Calculated properties

fcc Ar (Fm3̄m, cubic)
functional: HSE06+D3
calculated band gap: 10.16 eV
lab value: band gap 14.2 eV (fcc)

orthorhombic CaZrO₃ (Amm2, orthorhombic)
functional: DFT-PBEsol
median energy of the optical transitions: 7.620 eV

orthorhombic AlGa₂N₂P (Imm2, orthorhombic)
functional: DFT-PBEsol
lowest optical phonon at the zone centre (negative if imaginary): 149.4 cm⁻¹

Heusler FeCo₂Ge (Fm3̄m, cubic), (110) in-plane biaxial strain of -3%, no out-of-plane cell relaxation
functional: SevenNet-l3i5 (machine-learned potential)
energy relative to the unstrained cell: 29.75 meV/atom
mean in-plane stress, positive in tension: -14.56 GPa

trigonal TiZr₆Bi (P3̄, trigonal)
functional: MACE-MPA-0 (machine-learned potential)
transverse speed of sound in a polycrystal: 2.046 km/s
elastic Debye temperature: 240.7 K

orthorhombic MoPtTi (Cmmm, orthorhombic)
functional: DFT-HSE06
calculated band gap: 0.00 eV

monoclinic Ru₂PdNiSiGe₃ (Pm, monoclinic)
functional: PET-OMat-S (machine-learned potential)
remark: doubtful: a label or description may not fit the structure that was computed
energy relative to the Cm order: 0.467 meV/atom

Ti2MoNi (P4/mmm), on the lattice of Ti2MoPd
functional: DFT-r2SCAN
remark: doubtful
elastic constant C11: 202.2 GPa
elastic constant C12: 117.9 GPa